Formula	Symmetry	System	Theory	Remark	Result
Ca3Ag7Zn2	C2/m, No. 12	neutral Ag antisite on the Ca site (20-fold site), 36-atom cell	HSE06	-	mean density of states in a window of roughly ±0.4 eV centred on EF 0.384 states/eV per atom
Hf2AlSi2	Immm, No. 71	neutral Al-site vacancy, 30-atom cell	PBEsol	-	mean density of states in a window of roughly ±0.4 eV centred on EF 0.349 states/eV per atom
ordered Hf0.6Ti0.4S0.8Se1.2	Cm, No. 8	-	r2SCAN+D3(BJ)	-	cell length a 22.40 Å; cell length b 3.623 Å; c lattice constant 8.670 Å; density ρ 5.981 g/cm^3; mean NN distance 2.529 Å; angle between the a and c axes of the conventional cell 103.3 °
V3GaO8	Cm, No. 8	-	LDA	doubtful: it includes the strain energy of another functional's geometry	E_form -2.59 eV per atom
NaCaYF6	P3, No. 143	neutral H at an interstitial site, 27-atom cell	PBEsol	-	displacement d_max of the most displaced host atom 0.616 Å
Ta2W4Mo	R-3m, No. 166	neutral W-site vacancy (next to 3 Mo, 4 Ta and 7 W), 28-atom cell, from the pure elements	HSE06	doubtful: it includes the strain energy of another functional's geometry	defect formation enthalpy ΔHf 4.40 eV
Cs2Cu2ZrTe4	C222, No. 21	substitutional Hf on the Zr site, 1 in 4	BEEF-vdW	doubtful: it includes the strain energy of another functional's geometry	energy of substitution 0.23 eV
NaSr2InBr6	R3	neutral Br vacancy (site 2 of 2), 30-atom cell, from the pure elements	SCAN	doubtful: it includes the strain energy of another functional's geometry	defect formation enthalpy ΔHf 3.95 eV
BaPd2Au	R-3m, No. 166	-	PET-OMat-S (machine-learned potential)	-	stiffness matrix element C44 5.88 GPa; ν (Hill average) 0.319
La8As3PSe4	R-3m, No. 166	neutral H at an interstitial site, 32-atom cell	PBEsol	-	mean density of states in a window of roughly ±0.4 eV centred on EF 0.392 states/eV per atom
BiSbSeTe2	R-3m, No. 166	two-dimensional (2D) nanosheet, 3 layers	MS0	-	CBM effective mass 0.09 m0
Sn2HfSiO6	R3	neutral Hf vacancy, 40-atom cell, from the pure elements	rVV10	-	defect formation enthalpy ΔHf 13.45 eV
ScTi2Al4	I4/mmm, No. 139	neutral Ti antisite on the Sc site, 28-atom cell, from the pure elements	PBEsol	-	defect formation enthalpy ΔHf 0.69 eV
Nb2CN	Cmc2_1, No. 36	neutral C antisite on the N site, 32-atom cell, from the pure elements	optPBE-vdW	doubtful: it includes the strain energy of another functional's geometry	defect formation enthalpy ΔHf 2.24 eV
KMg2Cd2As3	R-3m, No. 166	(11-20) surface plane, 11.0 Å film	r2SCAN+D3(BJ)	-	IP 4.53 eV
WPd4	I4/m, No. 87	(001) surface plane, 3.8 Å film	PBEsol	-	electron work function 5.16 eV